Within LDA on r²SCAN+rVV10 geometries, a free-standing (100) film of 6 cation layers cut from monoclinic (P21/c) Hf0.5Zr0.5O2 (Hf and Zr in alternate planes, with 1 HF taken up on each face per 27 Å² cell) (remark: not checked against measurements; sensitive to the arrangement of H) is found to have an absolute vacuum-level difference between the two surfaces of 0.00 eV.